DFT results

* Ag₂FeGeSe₄ (Pmn2₁, no. 31): DFT-r2SCAN magnetic moment per atom 0.0 μB/atom
* Ba₂SrTeO₆ (Fm3̄m, no. 225): DFT-HSE06 ΔEf -2.4 eV per atom
* Mg₂AlTaO₆ (R3, no. 146): DFT-PBE ΔEf -2.8 eV per atom
* HeFe₂F₆ (Fm3̄m, no. 225): r2SCAN+U ΔEf -2.3 eV per atom
* CdInBr₃ (Cmcm, no. 63): DFT-HSE06 computed minimum direct band gap 3.35 eV
* ordered K₀.₅Li₀.₅VO₃ (C2/c, no. 15): DFT-r2SCAN magnetic moment per atom 0.0 μB/atom
* Y₃Bi₅Se₁₂ (R3m, no. 160): r2SCAN+rVV10 ΔEf -1.1 eV per atom
* Pb₃Fe₂F₁₀ (Immm, no. 71): DFT-r2SCAN crystallographic density Dx 7.10 g/cm^3, cohesive energy 4.20 eV per atom